formula  symmetry  functional  result
FrRb2PdF5  P4/mbm  r2SCAN meta-GGA  average partial charge on francium by Bader partitioning 0.92 e; average partial charge on rubidium by Bader partitioning 0.90 e; average partial charge on palladium by Bader partitioning 1.03 e; average partial charge on fluorine by Bader partitioning -0.75 e
monoclinic ZrSc2  C2/c, no. 15  r2SCAN meta-GGA  Drude plasma energy ħΩ_p 1.76 eV; root mean square (RMS) electron velocity on the Fermi surface 1.67 ×10⁵ m/s; ρ·λ 29.8 ×10⁻¹⁶ Ω m²; minimum plasma frequency 1.62 eV; ω_p,max 1.97 eV; ρ × λ (best axis) 24.2 ×10⁻¹⁶ Ω m²
orthorhombic Cs2ZnBr4 (caesium tetrabromozincate)  Pnma, no. 62  r2SCAN+rVV10  E above hull 0.0 meV atom⁻¹; cohesive energy 2.99 eV/atom; D_calc 4.20 g/cm^3
orthorhombic C4H6N2O3  P212121, no. 19  r2SCAN+rVV10 shifted to the HSE06 gap  refractive index in the long-wavelength limit 1.64; ε_∞ 2.70; real part of the complex refractive index at 589 nm 1.67; optical birefringence (λ → ∞) 0.218; birefringence value (Δn) at λ = 589 nm 0.240; Abbe number 39
hexagonal PtPdMg  P63/mmc, no. 194  r2SCAN meta-GGA  D(E_F) with spin-orbit interaction 0.62 per eV per atom
Sr6Bi3Sb  P21/c  r2SCAN+rVV10  energy separation between the two highest valence bands 0.00 eV
hexagonal InNiTm  P-62m, no. 189  r2SCAN meta-GGA  mean atomic volume 19.2 Å^3/atom
orthorhombic CdCs2I3Cl  Immm, no. 71  r2SCAN+rVV10  electric field gradient (EFG) V_zz at cesium nuclei 0.23 ×10²¹ V/m²; (V_xx − V_yy)/V_zz at the Cs site 0.27; size of the Cs NMR quadrupolar coupling C_Q 0.019 MHz; max. NQR freq. (Cs) 0.004 MHz; electric field gradient (EFG) V_zz at cadmium nuclei -2.17 ×10²¹ V/m²; (V_xx − V_yy)/V_zz at the Cd site 0.42
rhombohedral Co3FeMg2  R-3m, no. 166  r2SCAN meta-GGA  electric field gradient (EFG) V_zz at cobalt nuclei -4.37 ×10²¹ V/m²; (V_xx − V_yy)/V_zz at the Co site 0.10; size of the Co NMR quadrupolar coupling C_Q 44.4 MHz; max. NQR freq. (Co) 9.51 MHz
NbVW4Mo2  P-4m2  r2SCAN meta-GGA  bulk modulus B 275 GPa
tetragonal Ru2CaAsP  I4mm, no. 107  r2SCAN meta-GGA  ⟨ε_2^inter⟩ (800–2500 nm) 14
Ca3NpO6  R-3  r2SCAN+U  electric field gradient (EFG) V_zz at calcium nuclei -2.27 ×10²¹ V/m²; (V_xx − V_yy)/V_zz at the Ca site 0.29; size of the Ca NMR quadrupolar coupling C_Q 2.24 MHz; max. NQR freq. (Ca) 0.475 MHz